Simulation summary

[binary-encounter-Bethe (BEB) theory on Hartree-Fock orbitals with an ωB97M-V threshold] gaseous B(SH)3, name: tris(sulfanyl)borane (remark: this method missed its lab check): maximum of the total ionization cross section σ_ion(E) for electron collisions = 13.3 Å²
[rev-vdW-DF2//r²SCAN+rVV10] 4H-SiC(000-1), with one H on each top C atom, after adsorbing 8.1 H per nm², reaction H(g) → H(surface), 0.98 nm² cell (remark: r2SCAN+rVV10 missed its lab check on metals; a rebuilt layer, which a real surface needn't reach; on the hexagonally stacked one of this polytype's two terraces): mean reaction energy between zero coverage and this coverage = -2.27 eV
[ωB97M-V//ωB97X-D3(BJ)] gas-phase dissociation Ti(OMe)3(OSiMe3)⁺ → Ti(OMe)2(OSiMe3) + OCH3⁺ (rearranged) (remark: not checked against measurements): dissociation energy at 0 K = 2.35 eV
[RPBE//r²SCAN+rVV10] otherwise clean InN(10-10), reaction H2(g) + CH3* → H* + CH4(g) (exchange with a surface group; the molecule's H atom bonds to the surface group's C atom, and the rest of the molecule stays on the surface) at a surface In atom, a neighbouring N bears H, 1.61 nm² cell (remark: not checked against measurements): ΔE_ads before reaction (negative if bound) = 0.05 eV, reaction energy from separated reactants to separated products = -0.07 eV, energy change from separated reactants to products still adsorbed on the surface = 0.04 eV, E_des (product) = -0.10 eV
[rev-vdW-DF2] Q³ α-cristobalite SiO2(101) surface (4.9 SiOH nm⁻²), band of the O-C stretch of CH3 bonded to O (one mode per cell) at the reacting site after the step O-H* + SiMe3(OMe) → O-SiMe2(OMe)* + CH4, 1.6 nm² surface cell (remark: such values missed their lab check in r2SCAN+rVV10; the product may have lower forms): ν̃_harm = 1026 cm-1
[RPBE] single nickel adatom at the B-type step edge, with its triangular microfacet, on gold (111) (remark: the same calculation in r2SCAN+rVV10 missed its lab check on metal adatoms; the adatom is metastable, as it's lower once it enters or rearranges the surface): Ead at the lower side of the step edge (isolated-atom reference, negative = stable) = -3.012 eV
[transition-state theory with Eckart tunneling on r²SCAN-D4//ωB97X-D3(BJ)] gas-phase proton-transfer reaction RhCl3 + HBr → RhBrCl2 + HCl (remark: the same calculation in ωB97M-V missed its lab check on rates; a ground state's spin is unsure; overstated, as the saddle lies below the reactants): log10 k at 100 °C (high-pressure limit, k in cm³ molecule⁻¹ s⁻¹) = -9.7, log10 k at 200 °C (high-pressure limit, k in cm³ molecule⁻¹ s⁻¹) = -10.1, log10 k at 300 °C (high-pressure limit, k in cm³ molecule⁻¹ s⁻¹) = -10.5, log10 k at 400 °C (high-pressure limit, k in cm³ molecule⁻¹ s⁻¹) = -10.8
[BEEF-vdW on rescaled rev-vdW-DF2 geometries] atomic O on the Rh(100) surface, 1.7 O atoms/nm², most stable site (remark: the same calculation in rev-vdW-DF2 missed its lab check on pure metals): energy change on adsorbing one oxygen atom from gaseous H2O, leaving H2 in the gas phase (negative if energy is released) = 0.45 eV